Calculations on the reaction Al(acac)* + 2 F* → Al vacancy + AlF2(acac)(g) at a top Al atom (originally bonded to 3 O and 3 F) on fluorinated α-Al2O3(0001) with 15.3 F/nm² (surface area of 1.37 nm² per cell) with rev-vdW-DF2//r2SCAN+rVV10 (remark: not checked against measurements) yield an etch product desorption energy of 1.35 eV.

Calculations on the reaction Zr(CH3)2* + 2 F* → Zr vacancy + ZrF2(CH3)2(g) at a top Zr atom (originally bonded to 6 F) on (100)-oriented β-ZrF4 surface (surface area of 1.54 nm² per cell) with ωB97M-V//r2SCAN+rVV10 (remark: not checked against measurements) yield an etch product desorption energy of 3.37 eV.

With rev-vdW-DF2//r2SCAN+rVV10, we obtain for the reaction Zr(CO)* + 4 F* → Zr vacancy + ZrF4(CO)(g) at a top Zr atom (originally bonded to 6 F) on (100)-oriented β-ZrF4 surface (surface area of 1.54 nm² per cell) (remark: not checked against measurements) an etch product desorption energy of 2.65 eV.

With HSE06-D3(BJ)//r2SCAN+rVV10, we obtain for the reaction AlH* + 2 F* → Al vacancy + AlHF2(g) at a top Al atom (originally bonded to 5 F) on α-AlF3 (11-20) surface (surface area of 1.39 nm² per cell) (remark: not checked against measurements) an etch product desorption energy of 3.79 eV.